Computed values

tetragonal InB<sub>4</sub>P<sub>4</sub>Sb (I-4, No. 82) | HLE17 | direction-averaged hole mass m<sub>h</sub> (harmonic mean): 0.451 m0
orthorhombic RbKAlF<sub>5</sub> (Pmmm, No. 47) | DFT-LDA (remark: doubtful) | direction-averaged hole mass m<sub>h</sub> (harmonic mean): 3.677 m0
rhombohedral Sc<sub>3</sub>InS<sub>6</sub> (R3, No. 146) | MS1 | direction-averaged hole mass m<sub>h</sub> (harmonic mean): 0.584 m0
monoclinic ordered NaHgTe<sub>0.5</sub>Se<sub>0.5</sub> (C2/m, No. 12) | optB88-vdW | direction-averaged hole mass m<sub>h</sub> (harmonic mean): 0.424 m0
orthorhombic Mg<sub>2</sub>GeO<sub>4</sub> (Cmc2<sub>1</sub>, No. 36) | DFT-LDA | direction-averaged hole mass m<sub>h</sub> (harmonic mean): 1.746 m0
rhombohedral SnHfO<sub>3</sub> (R3m, No. 160) | GGA-PBEsol | direction-averaged hole mass m<sub>h</sub> (harmonic mean): 0.908 m0 | modulus of rigidity (Hill average): 54.05 GPa | E<sub>Hill</sub>: 142.2 GPa | largest normal-mode wavenumber at the simulation cell's Brillouin-zone center: 791.9 cm^-1 | ν<sub>VRH</sub>: 0.316 | polycrystalline longitudinal sound velocity: 4.989 km s⁻¹
monoclinic Au<sub>5</sub>BiF<sub>8</sub> (C2/m, No. 12) | GGA-PBEsol (remark: doubtful) | direction-averaged hole mass m<sub>h</sub> (harmonic mean): 0.884 m0
HfZrTiS6 (Cm) | DFT-LDA | direction-averaged hole mass m<sub>h</sub> (harmonic mean): 0.657 m0